ordered KLi2As0.5Sb0.5 [Pmm2, orthorhombic]
functional: HISS
lowest zone-center optical phonon frequency (negative if imaginary): 64.46 cm-1

NaHS (sodium hydrogen sulfide) [P21/m, monoclinic]
functional: HSE12
lowest zone-center optical phonon frequency (negative if imaginary): 81.87 cm-1

LaZnGa [P63/mmc, hexagonal]
functional: PBEsol
lowest zone-center optical phonon frequency (negative if imaginary): -121.7 cm-1

CsLiNiF6 [P312, trigonal]
functional: SOGGA
lowest zone-center optical phonon frequency (negative if imaginary): 52.82 cm-1